* clean rutile TiO2(110) surface, surface O atom (bonded to 3 Ti; 1.1 Å below the surface's top heavy atom; one of 12 alike): r2SCAN ΔSCF on r2SCAN+rVV10 geometries O 1s core ionization energy (vacuum-level reference, calibrated using one measured peak) 536.12 eV, ΔE_B(O 1s) relative to the substrate line 0.06 eV, O 1s CLS in the initial-state approximation, relative to the substrate peak -0.13 eV, final-state (screening) contribution to the O 1s binding energy shift from the substrate line 0.19 eV
* the aqueous cleavage of the Si-H bond of Si(GeH3)2F-H (a cluster model of SiGe) by F⁻, 3 further explicit waters, etchant at 1 mol/L, associative path: PBE0-D3(BJ)/SMD//B3LYP-D4 (remark: this method missed its lab check; no saddle was found, so a constrained structure stands in for it) ΔG‡(TS1) vs. separated reactants (Si–F formation, 25 °C) 33.8 kJ/mol
* oxygen vacancy near the a-HfO2/a-In3GaZn2O8 interface, 2.8 Å into the amorphous In3GaZn2O8 from interface 2, total charge 0, reaction: the O vacancy + H2 → 2 H on its cations: HSE06 (remark: one path at one site in one model; not checked against measurements) relative energy of the initial state (zero: separated neutral site and H2 gas molecule) 0.72 eV, E_TS − E(site⁰) − E(H2, gas) 1.40 eV, energy of the reaction-path end point relative to the neutral site and H2 at infinite separation 0.26 eV
* hydroxylated (-111) surface of monoclinic HfO2 with 2.3 terminal and 2.3 bridging OH groups per nm², surface O atom (bonded to 3 Hf, and to Hf of the adsorbate; 1.0 Å below the adsorbate-free surface's top heavy atom) beside the adsorbed product of the step (O)2Hf(C5H5)(NMe2)* + H2O → (O)2Hf(C5H5)(OH)* + HNMe2 (earlier: HfCp(NMe2)3 binds at O-H and loses NMe2 as HNMe2, then the grafted group loses NMe2 as HNMe2 to another O-H), areal coverage of 0.76 per square nanometer: HSE06 ΔSCF on r2SCAN+rVV10 geometries (remark: its lab check passed, but had no case like this; the product may have lower forms) O 1s XPS peak position on a binding-energy scale zeroed at the adsorbate-free surface's vacuum level and calibrated with one measured line 535.40 eV, ΔE_B(O 1s) relative to the substrate line 0.21 eV